## gas-phase DEA reaction InCl(AsH3) + e⁻ → In(AsH3) + Cl⁻
ωB97M-V//ωB97X-D3(BJ) results
remark: not checked against measurements
thermochemical threshold at 0 K: 0.97 eV

## gas-phase dissociative electron attachment e⁻ + Zr(OMe) → Zr⁻ + OCH3
PBE0-D3(BJ)//ωB97X-D3(BJ) results
remark: not checked against measurements; an atom's spin-orbit lowering may be too small
thermochemical threshold at 0 K: 4.10 eV

## neutral loss of H2O on electron ionization of gaseous InH(OH2) (products: InH⁺ + H2O + 2 e⁻)
B2GP-PLYP-D3(BJ)//ωB97X-D3(BJ) results
remark: not checked against measurements
thermochemical threshold at 0 K: 8.21 eV

## gas-phase reaction e + GeOF → GeO + F⁺ + 2e
CCSD(T)//ωB97X-D3(BJ) results
remark: not checked against measurements
thermochemical threshold at 0 K: 19.80 eV

## gas-phase dissociative ionization e⁻ + AlCpMe2 → AlMe2⁺ + Cp + 2 e⁻
ωB97M-V//ωB97X-D3(BJ) results
remark: not checked against measurements
thermochemical threshold at 0 K: 9.51 eV

## the gas-phase dissociative electron attachment e⁻ + Mo(NtBu)2H2 → Mo(NtBu)H2⁻ + NtBu
ωB97M-V//ωB97X-D3(BJ) results
remark: not checked against measurements; the double hybrid and the other functionals disagree
thermochemical threshold at 0 K: 3.80 eV

## dipolar dissociation (DD) channel e⁻ + CuCl(OH) → Cl⁻ + [Cu(OH)]⁺ + e⁻ (gas phase)
r2SCAN-D4//ωB97X-D3(BJ) results
remark: not checked against measurements
thermochemical threshold at 0 K: 9.21 eV

## the gas-phase ion-pair formation e⁻ + Cu(acac)(PH3) → Cu(PH3)⁺ + acac⁻ + e⁻, acac: acetylacetonato
r2SCAN-D4//ωB97X-D3(BJ) results
remark: not checked against measurements
thermochemical threshold at 0 K: 7.78 eV